[r2SCAN] ordered CaGe0.75Si0.25 (Pmm2): volume = 24 Å³/atom
[r2SCAN+rVV10] Ta4CN (P312): volume = 13 Å³/atom
[r2SCAN] Ni3Be2ZnGe (Cmcm): volume = 11 Å³/atom
[r2SCAN] TiNi9Ge2 (P4/mmm): volume = 11 Å³/atom
[r2SCAN] InGaZr2Te2 (P-4m2): volume = 23 Å³/atom
[r2SCAN] BiAlGe6O16 (Pmmn): volume = 10 Å³/atom
[r2SCAN+rVV10] chalcopyrite BeGeN2: volume = 9 Å³/atom
[r2SCAN] Hf5CuAl3 (P63/mcm): volume = 19 Å³/atom
[r2SCAN] VW4B3 (I4/mcm): volume = 11 Å³/atom
[r2SCANh] CsK3SnGe8 (I4mm): volume = 33 Å³/atom
[r2SCAN] Hf2RuZn (Fm-3m): volume = 17 Å³/atom
[r2SCAN] Ca2TbMgMn3As3O3 (P4/nmm): volume = 17 Å³/atom
[r2SCAN] In3ZrSn3O12 (P1), no spin: volume = 12 Å³/atom
[r2SCAN] KC9 (P-62m): volume = 13 Å³/atom
[PBEsol] Sc2Hf4Ta3 (P63/mcm): volume = 20 Å³/atom
[r2SCAN] Cu2GaAlO4 (P2/m): volume = 10 Å³/atom